Compound & Space group & System & Functional & Electronic relative permittivity ε$_{el}$ provided to AMSET \\
\hline
LiZrPdIn & F-43m & temperature: 600, bands: hse06, carriers: holes, doping: 19 & perturbation theory (r²SCAN) & 20.5 \\